Computed values

La2Ni3Zn5 [P-4m2, #115], neutral Ni vacancy (5-fold site), relative to the pure elements, supercell of 30 atoms / PET-OMat-S (machine-learned potential) / E_f: 0.8 eV
In5AlN5As [P3m1, #156], neutral native In interstitial, relative to the pure elements, supercell of 36 atoms / r²SCAN / E_f: 1.2 eV